Computed values

formula & symmetry & system & method & surface energy per unit area [J m-2] \\
\hline
chalcopyrite lithium indium diselenide & - & (110) surface, 6.3 Å thin film & GGA-PBEsol & 0.45 \\
GaAlN2 & P3m1 & (11-20) surface, 4.8 Å film & PET-OMat-S+D3(BJ) (machine-learned potential) & 2.42 \\